Simulation summary

At the r2SCAN level, a (112̄0)-oriented MgLa₂VO₆ surface in R3̄ (5.5 Å film) shows an electron affinity of 2.57 eV. According to r2SCAN, a neutral Cu-on-Hf antisite in Hf2FeCu in Fm-3m (32-atom cell) has an average outward relaxation of the first-neighbor shell around the defect of -0.013 angstrom and a greatest distance moved by any host atom of 0.074 angstrom. At the AM05 level, Ag incorporated on the Cu sublattice in Co₄Cu in P6̄m2 (25% Ag) shows a DOS near E_F (about ±0.4 eV) of 0.952 states/eV per atom, a spin polarization ratio near the Fermi energy of -52.52 %, a net spin magnetic moment per cell of 24.98 μ_B and a maximum local spin moment of 1.596 μ_B. According to LDA, a two-dimensional (2D) nanosheet of CoO₈Cl₂ in R3̄ (2 layers) has an electron affinity of 7.15 eV. At the HSE06 level, Sr₄In₂Au₆Sn₇Ge in I4̄2m shows an E_f of -0.51 eV atom⁻¹. According to LDA, a two-dimensional (2D) nanosheet of PtTe₂ in C2/m (1 layer) has a valence band maximum below the vacuum level of 4.98 eV. According to HSE06, Zr3AlC in Cmcm has a DOS near E_F (about ±0.4 eV) of 0.502 states/eV per atom. At the PBEsol level, Cu substituting for Ni in ScNi2Al3 in P63/mmc (1 in 16) shows a DOS near E_F (about ±0.4 eV) of 0.430 states/eV per atom. At the HISS level, a (110)-oriented Zr₈N₃O₂ surface in C2/m (11.0 Å film) (remark: doubtful: it includes the strain energy of another functional's geometry) shows a surface formation energy of 1.97 J m-2. At the r2SCAN+SOC level, a neutral vacant Y site (next to 4 Sc and 8 Y) in MgY₂Sc in P4mm (32-atom cell) shows a DOS near E_F (about ±0.4 eV) of 1.354 states/eV per atom. At the BEEF-vdW level, a (001)-oriented Co₈Cu surface in I4/mmm (7.0 Å film) (remark: doubtful: it includes the strain energy of another functional's geometry) shows a surface formation energy of 2.37 J m-2. According to WC, a (101)-oriented PtIn₄ surface in P4/nbm (6.4 Å film) (remark: doubtful) has a DOS near E_F (about ±0.2 eV) of 0.504 states/eV per atom. At the HSE12s level, HfSi2C3 in P3m1 shows a calculated largest eigenvalue gap in the neighborhood of the Fermi level of 1.650 eV and a calculated energy separation between the highest filled and lowest empty states of 1.650 eV. At the r2SCAN level, Si substituting for Al in Hf2PdAl3 in P63/mmc (1 in 18) shows a lattice parameter along the a axis of 5.287 angstrom, a lattice parameter c of 8.305 angstrom, an average of the 12 shortest interatomic distances from the doping site of 2.820 angstrom and a per-atom volume change ΔV/V_0 of -0.658 %. At the r2SCAN level, a (110)-oriented HfZr₂NbN₄ surface in P4/mmm (9.0 Å film) shows an average nearest-neighbor distance ⟨d_NN⟩ of 2.183 angstrom, a z_max − z_min of the slab's atomic positions of 7.306 angstrom and a minimum interatomic distance of 2.089 angstrom. According to PBEsol+DMFT, a (010)-cut slab of PtNi₂ (about 11 Å thick, with Pd for the outermost Ni) has a maximum long-time d-shell magnetic moment in the paramagnetic phase of 0.420 μ_B, an instantaneous d-shell moment (maximum over sites) of 1.062 μ_B and a ratio of the quasiparticle effective mass to the band mass of 1.772. According to PBEsol+DMFT, Pd incorporated on the Zr sublattice in ZrTe₅ in Cmcm (1 in 6) has a maximum long-time d-shell magnetic moment in the paramagnetic phase of 0.028 μ_B and an instantaneous d-shell moment (maximum over sites) of 0.707 μ_B. According to r2SCAN, a (112̄0)-oriented Li₂BaSrSb₂ surface in P3̄m1 (12.1 Å film) has a surface formation energy of 0.64 J m-2. At the r2SCAN+D3(BJ) level, a two-dimensional (2D) nanosheet of Nb₃ReSe₈ in Cm (2 layers) (remark: doubtful) shows a DOS near E_F (about ±0.2 eV) of 0.218 states/eV per atom and a maximum local spin moment of 0.590 μ_B. According to AM05, the (11-20) surface of BaZn in P63/mmc (11.5 Å film) has an E_vac − E_F of 1.22 eV. At the r2SCAN level, a (101̄0)-oriented Mg₄Rh₂PtAu surface in R3̄m (3.8 Å film) shows an average nearest-neighbor distance ⟨d_NN⟩ of 2.565 angstrom, a z_max − z_min of the slab's atomic positions of 3.181 angstrom and a minimum interatomic distance of 2.481 angstrom. In experiments on Ta2O5 (phase not stated), the formation enthalpy is -3.1 eV/atom (298 K). At the MS2 level, B-Ta2O5 in C2/c (remark: doubtful: it includes the strain energy of another functional's geometry) shows an E_f of -2.94 eV atom⁻¹. According to HISS, HfZrS₂Se₂ in Pm has a calculated band gap of 1.69 eV. According to rev-vdW-DF2, the (010) surface of Cs2LiSb in Cmcm (21.8 Å film) has a valence band maximum below the vacuum level of 2.60 eV.